Computed values

Task: estimate the r2SCAN meta-GGA result for a sheet of TlInI2 (remark: doubtful: it includes the strain energy of another functional's geometry).
Answer: alloy formation energy referenced to the corresponding InI and TlI sheets 1.220 meV per atom